First-principles data

Ba2Y2O5 in C2/m was studied in r2SCAN, where its hole mass (harmonic mean over directions) equals 1.376 m_e.
Within PBEsol, MgBiO3 in R-3 (-1% biaxial strain in the (10-10) plane) is found to have a volume of 13.4 Å³/atom.
Within r2SCAN, indium gallium aluminum phosphide (In₃GaAl₂P₆) in P4̄m2 (remark: doubtful) is found to have a mean electron mass of 0.18 m_e.
Within PBEsol, intermetallic NiCu₃Ag₂ in P3̄m1 (uniaxial strain ε = -1% along [0001]) is found to have a volume of 13.0 Å³/atom.
InGaSe2I2 in Cm (+0.75% biaxial strain in the (010) plane) was studied in HISS, where its computed band gap equals 2.44 eV.
LaCaNO in R3m (lattice parameters set to SrLaNO values) was studied in DD-RSH-CAM, where its computed band gap equals 3.73 eV.
Within r2SCAN+D3(BJ), AlHgSBr in P3m1 (lattice parameters set to HgAlSCl values) is found to have a lowest optical phonon at the zone centre (negative if imaginary) of 24.37 cm⁻¹.
Within PET-MAD-S 1.6 (machine-learned potential), indium tin selenide (In₂SnSe₅) in P1 is found to have a lowest optical phonon at the zone centre (negative if imaginary) of 33.01 cm⁻¹.
Within rVV10, TlSiS₃ in P3̄1m is found to have a volume of 23.5 Å³/atom.
Within PET-MAD-S 1.6 (machine-learned potential), Ti₆Zr₃CN₂ in C2/m ((001) plane strained biaxially by +0.8%) (remark: without LO-TO splitting) is found to have a top optical phonon of 629 cm-1.
LaRh2Zn3 in P6/mmm was studied in SOGGA, where its energy of formation equals -0.48 eV/atom.
Within rev-vdW-DF2, potassium lithium tin selenide (K₂Li₂SnSe₄) in C2/m is found to have a computed smallest direct gap of 0.156 eV.